{"compound": "Cr2CN", "space_group": "P-6m2", "system": "-1.2% biaxial strain in the (10-10) plane", "method": "PBE", "computed band gap [eV]": 0.00}
{"compound": "CoF2", "space_group": "P42/mnm", "system": "-4.5% biaxial strain in the (001) plane", "method": "HSEsol", "remark": "doubtful: the step to a band edge, which was taken from another method's bands, may not hold here", "computed band gap [eV]": 4.66}
{"compound": "GaAlN2", "space_group": "Pmc2_1", "method": "rSCAN", "computed band gap [eV]": 3.59}
{"compound": "rock-salt CsCl", "system": "at 6 GPa", "method": "r2SCAN", "computed band gap [eV]": 5.16, "lab value": "CsCl (Pm-3m) at ambient pressure: band gap = 8.3 eV"}
{"compound": "PbSnI6", "space_group": "R3", "system": "-2.4% uniaxial strain along [11-20], other dimensions held", "method": "PBE0@PBE", "computed band gap [eV]": 1.95}
{"compound": "SnGeSiN4", "space_group": "P2_1/m", "system": "-3% biaxial strain in the (001) plane", "method": "revPBE+D3(BJ)", "computed band gap [eV]": 2.09}
{"compound": "NbRu2Ir", "space_group": "Fm-3m", "method": "LDA", "computed band gap [eV]": 0.00}
{"compound": "c-TiS2", "method": "PBE+U", "remark": "doubtful: so small a gap may close between the k-points", "computed band gap [eV]": 0.10, "lab value": "TiS2 (CdI2 type, P-3m1): band gap = 0.3 eV (single crystal)"}
{"compound": "Cu2PdSn", "space_group": "P2_1/m", "system": "-0.5% biaxial strain in the (001) plane", "method": "PBEsol", "computed band gap [eV]": 0.00}
{"compound": "Sc2InGaN4", "space_group": "Cmmm", "method": "r2SCAN0", "computed band gap [eV]": 2.41}
{"compound": "Ge5C3", "space_group": "Cm", "system": "+3% biaxial strain in the (001) plane", "method": "PBEsol", "computed band gap [eV]": 0.00}
{"compound": "Cs2RbBiF6", "space_group": "Fm-3m", "system": "-0.8% biaxial strain in the (001) plane", "method": "PBE", "computed band gap [eV]": 4.70}
{"compound": "InScAsI", "space_group": "P-6m2", "method": "MS2", "computed band gap [eV]": 0.00}
{"compound": "3R-WS2", "space_group": "R3m", "system": "-2.25% biaxial strain in the (0001) plane, other dimensions held", "method": "HSE06@PBE", "computed band gap [eV]": 1.34, "lab value": "unstrained WS2 (3R, R3m): optical gap = 2.07 eV"}
{"compound": "LaPb2TaO6", "space_group": "R-3", "method": "PBEsol", "computed band gap [eV]": 2.73}
{"compound": "NaLaHf2O6", "space_group": "P4/mmm", "method": "LDA (VWN)", "computed band gap [eV]": 3.36}